When the product complex of the gas-phase ligand exchange Ni(CH2CHCH2)Cp + SiCl4 → NiCpCl + SiCl3CH2CHCH2 (singlet) is calculated with ωB97X-D3(BJ), the entropy at 298 K and 1 bar relative to the separated reactants is -169.8 J/(mol K) and the total Hirshfeld charge on the first reactant's atoms is 0.25 e.

We ran PBEsol ΔSCF on HSE06 geometries on a Hf atom (bonded to 5 O at 1.89 to 2.25 Å; 3.3 Å into the amorphous HfO2 from the SiO2/HfO2 interface nearest the channel's lower face) in a stack of (001) silicon with HfO2 over a nitrogen-containing SiO2 interlayer (remark: atoms' shifts narrowly missed their lab check; one small model of the interface; a final state kept from drawing electrons into an empty level; the frozen core made Hf's shifts 21% too large in test molecules) and found that its core-level Hf 4f binding-energy shift (relative to the mean line inside the amorphous HfO2) is 0.24 eV, its initial-state part of the Hf 4f shift (relative to the mean line inside the amorphous HfO2) is 0.18 eV and its final-state (screening) part of the Hf 4f shift (relative to the mean line inside the amorphous HfO2) is 0.06 eV.

When the band of the bend of OH bonded to Si (mixed with the Si-O stretch of OH bonded to Si; motion of the slab's own bonds; one mode per cell) at the reacting site before the step O-H* + Hf(MeCp)2Me(OMe) → O-Hf(MeCp)Me(OMe)* + MeCpH on hydroxylated α-cristobalite SiO2(101) (single silanols, 4.9 OH/nm²) (1.6 nm² cell) is calculated with rev-vdW-DF2 (remark: not checked against measurements), the infrared intensity (per cell, field normal to the surface) is 11 km/mol.

When an ordered monolayer of the thiol C12H10S (R-SH → RS* + ½ H2, R = biphenyl-4-yl) on uncoated RuAl(110) substrate (3.19 molecules per nm², 2 per cell) is calculated with rev-vdW-DF2 (remark: not checked against measurements; r2SCAN+rVV10's magnetism here may be an artefact), the work function of the uncoated surface is 4.95 eV.

We ran transition-state theory on r2SCAN+rVV10 on the reaction Si-CH3 + HBr → Si-Br + CH4 of one molecule with one Si-CH3 bond in porous organosilicate glass (SiCOH) with two methyl groups to three Si (modelled as Si27C18O45H54) (at one 1.84 Å bond picked for a low transition state, with the attacked Si bonded to 3 O and 1 C, and the leaving C to 3 H and 1 Si at angles of 111°, 111° and 111° to the bond) (remark: not checked against measurements; the glass is a bond-switching model; no tunnelling or back reaction) and found that its log10 of the prefactor in s⁻¹ (including the zero-point term, 900 °C) is 12.2.

We ran r2SCAN + Landauer transport on the fcc Cu Σ7(321)[-111] symmetric tilt GB with Ru solute (substituting for Cu, 4.18 solute atoms per nm²) (remark: this method missed its lab check on pure metals' clean boundaries; what a magnetic solute adds depends strongly on the functional; the functionals differ on the solute's moment; may not be converged) and found that its specific resistance of one spin channel alone (spin up) is 1.09 fΩ m² and its specific resistance of one spin channel alone (spin down) is 2.00 fΩ m².

When an O atom (in HI2OTi; bonded to H and Ti, and to Ti of the surface; donating an H bond to O) of the adsorbed product of the step O-TiI3* + H2O → O-TiI2(OH)* + HI (earlier: TiI4 binds at O-H and loses I as HI) on hydroxylated anatase TiO2(001), with 4.7 terminal OH per nm² (coverage 0.78 per nm²) is calculated with PBEsol ΔSCF on r2SCAN+rVV10 geometries (remark: not checked against measurements; the real surface's full reconstruction is left out; the product may have lower forms), the core-level O 1s binding-energy shift (relative to O bonded to 2 H in gaseous H2O) is -3.44 eV.

When a Ga atom (bonded to 5 O; 3.80 Å from the defect) at an O vacancy with one H 2.9 Å away (charge -1; as H on metal; the missing O was bonded to 1 In, 1 Ga and 2 Zn; the metals nearest to the vacant site are Ga at 1.7 Å, In at 1.9 Å, Zn at 2.2 Å, Zn at 2.3 Å and In at 3.6 Å) in amorphous In-Ga-Zn oxide (In:Ga:Zn = 3:2:1) is calculated with r2SCAN (remark: not checked against measurements; a learned potential made the glass; it may ionize in a larger cell; metals trap two of the electrons, and in HSE06 such forms are almost never as stable as charge +1; without the cell's charged background, about 0.2 eV higher per unit of positive charge; with the core hole its sign may differ), the initial-state Ga 1s binding-energy shift (relative to its element's mean in the defect-free film) is -0.08 eV and the initial-state Ga 1s binding-energy shift (relative to the same atom without the defect) is -0.08 eV.

When the reaction SiH3N(CH3)2* → SiH2N(CH3)2* + H* on Ni-terminated δ-Ni2Si(100) (axes b < a < c) precovered with 13.4 Si per nm² (1.05 nm² cell) is calculated with optB88-vdW//rev-vdW-DF2 (remark: the same calculation in rev-vdW-DF2 missed its lab check on clean surfaces' barriers; the surface itself rearranges; it binds differently on the clean surface), the energy of the transition state less that on the clean surface, both relative to the gas is 1.59 eV.

When the reaction Zr* + 4 F* + 4 SiBr4(g) → ZrBr4(g) + 4 SiFBr3(g) at the added Zr atom (originally bonded to 6 F) on β-ZrF4(100) with one added ZrF4 unit (1.54 nm² cell) is calculated with rev-vdW-DF2//r2SCAN+rVV10 (remark: r2SCAN+rVV10 missed its lab check on which materials etch), the overall reaction energy per atom removed is 0.26 eV.

We ran r2SCAN on HSE06 geometries on a defect pair of a Ca atom occupying an Al lattice site and H at an interstitial site in wurtzite AlN (charge +1, spin 1/2, about C1 symmetry, nucleus: N with 4 Al at 1.85 to 1.90 Å, 2.82 Å from the atom with the most spin) (remark: in a test radical the isotropic part was over 25% off the all-electron value) and found that its isotropic ¹⁴N hyperfine coupling a is 4.23 MHz and its axial ¹⁴N hyperfine coupling b (A∥ = a + 2b) is 3.59 MHz.

We ran CCSD(T) with measured sublimation enthalpies and rev-vdW-DF2's formation energy of the solid on the reaction 7/2 [AlH(CH3)2]2(g) + 1/3 [CuCl]3(g) → CuAl2(s) + 4 Al(CH3)3(g) + Al(CH3)2Cl(g) + 7/2 H2(g) and found that its reaction enthalpy at 298 K is 0.58 eV.

When Pd in solid solution in Nb4N3 (I4/mmm, tetragonal) (rich limits set by the pure elements or spontaneous vacancies, ignoring other compounds) is calculated with RPBE on r2SCAN geometries (remark: not checked against measurements), the equilibrium activation energy of diffusion as an interstitial, from its most stable site (Nb-rich) is 4.61 eV and the equilibrium activation energy of diffusion as an interstitial, from its most stable site (N-rich) is 5.98 eV.

When the encounter complex for gas-phase conversion of GaH2F and AlH3 into GaH3 and AlH2F by ligand exchange (singlet) is calculated with ωB97X-D3(BJ), the Al-F distance (bond that the reaction forms) is 3.60 Å and the Al-F Mayer bond order (bond that the reaction forms) is 0.00.

We ran LAK on r2SCAN+rVV10 geometries on N-doped 2H-MoTe2 (P63/mmc) with 1.56% of Te sites substituted (4.1×10²⁰ cm⁻³) (bulk layered crystal, periodic array of neutral dopants, at the undoped r2SCAN+rVV10 lattice, no spin-orbit coupling) (remark: not checked against measurements) and found that its shift of the conduction band edge on doping (aligned at the host's cores) is 0.050 eV, its spectral weight kept by the conduction band edge is 88 %, its share of the conduction band edge on N is 0.2 % and its spin splitting of the conduction band edge (minority minus majority) is 0.025 eV.

When migration of the Al interstitial in HfB2 (P6/mmm, hexagonal) is calculated with HSE06 on r2SCAN geometries (remark: not checked against measurements; a hybrid on so coarse a k-mesh is unreliable in a metal), the migration barrier (in all three dimensions) is 4.52 eV.